Calculated properties

| compound | symmetry | functional | work function [eV] |
|---|---|---|---|
| (100) AlTi₂O₅ surface | #63 | r2SCAN | 3.33 |